First-principles data

- monoclinic TlFeS<sub>2</sub> (C2/m), (100) surface plane, 5.0-Å-thick slab: HSE E<sub>vac</sub> − E<sub>F</sub> 4.69 eV